First-principles data

When an Ir interstitial in sapphire (Al2O3) (in its lowest form at each charge) is calculated with HSE06 (remark: not checked against measurements), the change in defect formation energy at -1.5% volumetric strain under hydrostatic deformation, charge state +1, Fermi level at the VBM is 492 meV, the change in defect formation energy at +1.5% volumetric strain under hydrostatic deformation, charge state +1, Fermi level at the VBM is -480 meV, the formation enthalpy change of the defect in charge state +1 with -2% equibiaxial strain in the (001) plane, Fermi energy at the valence-band edge is 902 meV, the formation enthalpy change of the defect in charge state +1 with +2% equibiaxial strain in the (001) plane, Fermi energy at the valence-band edge is -718 meV, the formation energy at -1% strain under [100] uniaxial stress relative to the unstrained crystal, charge state +1, energetically most favourable orientation, Fermi level at the valence band maximum is 133 meV and the formation energy at +1% strain under [100] uniaxial stress relative to the unstrained crystal, charge state +1, energetically most favourable orientation, Fermi level at the valence band maximum is -164 meV.
When the Li-C pair (Li_i–C_O) in quartz (SiO2) in P3_221 (charge 0, spin 1/2, about C1 symmetry, nucleus: Si with 3 O at 1.61 to 1.63 Å and 1 C at 1.83 Å, 1.83 Å from the atom with the most spin) is calculated with PBEsol on HSE06 geometries, the spin density integrated over the atom's Voronoi cell is 0.018 electrons.
When MgO(111) (hydroxylated, initial bridging OH: 13.1 nm⁻², OH replaced by F: 3.3 nm⁻²) (0.92 nm² cell) is calculated with r2SCAN+rVV10, the number of cleaved back bonds in the supercell is 0.
We ran LAK on r2SCAN geometries on an O atom (bonded to 1 In, 1 Ga and 1 Zn; 2.71 Å from the defect) at interstitial H (charge -1; as H on metal; nearest metals In at 1.7 Å, Ga at 2.4 Å, Ga at 2.9 Å, In at 2.9 Å and In at 3.2 Å) in amorphous In-Ga-Zn-O (In:Ga:Zn = 3:1:1) (remark: such values missed their lab check; a learned potential made the glass; usually not the lowest form at this charge) and found that its ¹⁷O quadrupolar coupling constant C_Q is 5.88 MHz.
We ran HSE06 on r2SCAN geometries on a Zn atom (bonded to 5 O; 3.81 Å from the defect) at an O vacancy (charge 0; the missing O was bonded to 1 In, 1 Ga and 1 Zn; nearest metals Ga at 1.7 Å, Zn at 1.7 Å, In at 2.2 Å, In at 3.0 Å and Zn at 3.3 Å) in amorphous In-Ga-Zn-O (In:Ga:Zn = 2:1:3) (remark: such values missed their lab check; a learned potential made the glass) and found that its C_Q (e²qQ/h) of ⁶⁷Zn is 7.1 MHz.
We ran r2SCAN+rVV10 on a shorted capacitor of wurtzite Al0.67Sc0.33N (0001) on Mo(110) and under Ru(0001) (8 cation planes thick, ordered alloy with zigzag chains of the rarer cation, bcc Mo and hcp Ru strained to fit the film, abrupt single-domain model) (remark: not checked against measurements; an energy is sensitive to the k-mesh) and found that its excess energy of the P↑ state over the P↓ state is -0.58 J/m2.
We ran r2SCAN+rVV10 on a single Ti adatom on the Ir(100) surface (remark: this method missed its lab check on metal adatoms) and found that its ΔE_ads from the free atom (negative = exothermic) is -7.280 eV.
We ran PBE0-D3(BJ) on r2SCAN+rVV10 geometries on the reaction Zr-O + HBr → Zr-Br + H-O of one molecule with one Zr-O bond in amorphous ZrO2 (at one 1.94 Å bond picked for a low transition state, with the attacked Zr bonded to 6 O, and the leaving O to 2 Zr at an angle of 150° to the bond) (remark: a learned potential made the glass) and found that its calculated band gap at Γ of the host cell before the molecule is added is 6.01 eV.
When the reaction SiO* → O* + Si* on Si-terminated Mo3Si(110) precovered with 17.7 Si per nm² (1.35 nm² cell) is calculated with harmonic transition-state theory on RPBE//rev-vdW-DF2 (remark: the barrier may be too high, as the path starts above the reactants' lowest state; the search may have missed a lower arrangement of the layer), the log10 of the reaction probability per gas-surface collision at 300 °C is 0.0.
When Ge(110), H-capped at every top Ge atom, with Br in place of 6.6 H per nm² (1.36 nm² cell) is calculated with r2SCAN+rVV10 (remark: this method missed its lab check on level shifts), the E_v of the slab's upper half relative to E_vac is -5.70 eV and the LUMO level of the upper half of the slab relative to vacuum is -4.69 eV.
When a Ga atom (bonded to 4 O; 3.76 Å from the defect) at an O vacancy with one H 2.1 Å away (charge -1; as H on metal; the missing O was bonded to 3 Ga; the metals nearest to the vacant site are Ga at 1.5 Å, Ga at 1.7 Å, Ga at 2.5 Å, Ga at 3.5 Å and Zn at 3.5 Å) in amorphous GaZnO_x (Ga/Zn = 5/1) is calculated with r2SCAN (remark: not checked against measurements; a learned potential made the glass; metals trap two of the electrons; without the cell's charged background, about 0.2 eV higher per unit of positive charge; with the core hole its sign may differ), the ΔE_B(Ga 1s, initial state) with respect to the pristine-film Ga average is 0.02 eV and the change in the atom's initial-state Ga 1s binding energy on introducing the defect is -0.11 eV.
We ran PBEsol on Ti-doped tetragonal Hf0.25Zr0.75O2 (P42/nmc) with 6.25% of the cation sites substituted (stress-free, one quasi-random Zr23Hf7Ti2O64 cell) (remark: the same calculation in r2SCAN+rVV10 missed its lab check; the cell is held, and may deform if free) and found that its mean static dielectric constant at fixed strain is 60.5, its minimum principal value of the static relative permittivity tensor at fixed strain is 19.9, its ε_2^S (static, ε_1^S ≤ ε_2^S ≤ ε_3^S, principal values) is 76.3 and its largest principal low-frequency dielectric constant, clamped (fixed strain) is 85.5.
When interstitial H near the interface of amorphous Al2O3 on ZnO(11-20) (1.9 Å into the amorphous Al2O3 from interface 1, bonded to 1 O at charge +1, bonded to 1 Al at charge -1) is calculated with HSE06 (remark: one site in one model; one charge is only metastable; this method missed its lab check; includes rebonding), the ΔQ = (Σ m_i ΔR_i²)^½ between charge states +1 and 0 is 5.3 amu^½ Å.
We ran r2SCAN on Ti_Si near the SiO2/Si3N4 interface (1.1 Å into the amorphous SiO2 from interface 2, at a site bonded to 1 N + 3 O, Fermi level at the VBM of amorphous Si3N4, against hcp Ti and Si) (remark: one site in one model; not checked against measurements) and found that its defect formation energy E_f for q = 0 is -0.69 eV and its defect formation energy E_f for q = -1 is 1.73 eV.
When an unsupported (-111) nanosheet comprising 6 cationic layers of m-HfO2 (P21/c) (2×1 cell, bare, doped with 2 La for Hf and 1 O vacancy per 87 Å² cell, dopants in the middle layers) is calculated with r2SCAN+rVV10 (remark: not checked against measurements; the k-mesh can miss a band edge), the IP (surface with the higher vacuum level) is 6.86 eV, the surface ionization potential on the side where the vacuum level lies lower is 6.45 eV, the E_EA on the high-vacuum-level side of the film is 2.92 eV, the electron affinity of the surface with the lower vacuum level is 2.51 eV and the calculated band gap (counting any surface states) is 3.94 eV.
We ran DD-PBE0 on HSE06 geometries on the Ta-Sc pair (Ta_Hf–Sc_Hf) in ferroelectric orthorhombic HfO2 (charge +1, spin 1/2, about C1 symmetry, nucleus: Ta with 7 O at 1.89 to 2.21 Å, part of the defect, 3.48 Å from the atom with the most spin) (remark: the electron may be partly the host's own) and found that its spin density integrated over the atom's Voronoi cell is -0.001 electrons.
When gaseous Ru(CH3)2Cl2 is calculated with r2SCAN-D4//ωB97X-D3(BJ), the singlet–triplet splitting E(S) − E(T) is 21.0 kJ mol⁻¹.
When interstitial Fe in rhombohedral LaAlO3 in R-3c is calculated with HSE06 (remark: a lower state may be missing; this method missed its lab check), the highest stable defect charge state is 3 e and the lowest stable defect charge state is 0.00 e.
When an O atom (bonded to 2 In and 2 Ga; to 1 In and 2 Ga without the defect; 3.07 Å from the defect) at an O vacancy (charge 0; the missing O was bonded to 2 In and 1 Ga; nearest metals Ga at 1.6 Å, In at 2.0 Å, In at 2.3 Å, In at 3.6 Å and In at 3.7 Å) in amorphous InGaO_x (In/Ga = 1/1) is calculated with r2SCAN (remark: such values missed their lab check; a learned potential made the glass), the ¹⁷O quadrupolar coupling constant C_Q is 3.82 MHz and the asymmetry parameter η of the electric field gradient tensor is 0.57.
When Cd at the Mo position in C1 Mo2 in Pbcn (rich limits set by the pure elements or spontaneous vacancies, ignoring other compounds) is calculated with PBEsol on r2SCAN geometries (remark: not checked against measurements), the solution energy of Cd under Mo-rich conditions, relative to bulk Cd is 2.89 eV and the solution energy of Cd under C-rich conditions, relative to bulk Cd is 2.59 eV.
When one Se atom on an unsupported h-BN monolayer with a 21.8° misorientation tilt boundary of five- and seven-membered rings bearing B–B bonds (the relaxed defect's two sides differ, and one is called the upper) is calculated with RPBE-D3(0) on r2SCAN+rVV10 geometries (remark: barely checked against measurements), the binding energy at the most stable site (relative to the free atom, positive if bound) is 2.47 eV and the lowest-energy-site energy relative to adsorption on the pristine layer is -2.06 eV.
We ran ωB97M-V/SMD//B3LYP-D4 on the breaking of the Si-O bond in Si(OH)2F-OH with H2PO4⁻ as the aqueous etching species (3 further explicit waters, etchant at 1 mol/L, associative path) (remark: this method missed its lab check) and found that its electronic energy change on forming the reactant complex from the isolated reactants is -67.8 kJ mol⁻¹, its electronic energy of the Si–O bond-forming first transition state with respect to the separated reactants is -42.4 kJ mol⁻¹, its ΔE_elec of the intermediate (adduct) vs. separated reactants is -59.8 kJ mol⁻¹, its electronic energy of the second transition state (Si–O bond breaking with hydrogen transfer) with respect to the isolated reactants is -25.5 kJ mol⁻¹ and its electronic energy ΔE of the product complex referenced to the free reactants is -61.7 kJ mol⁻¹.
We ran r2SCAN on Ca on Hf's site in HfZrO4 in P-1 (an ordered alloy) and found that its Bader charge of the Ca atom in charge state 0 is 1.57 e and its Bader charge of the Ca atom in charge state -2 is 1.57 e.
When the elementary step CHNH2* + * → NH2* + CH* on Al-terminated Ni2Al3(10-11) is calculated with rev-vdW-DF2 (remark: not checked against measurements), the Δ_rE for separately adsorbed species is -2.05 eV.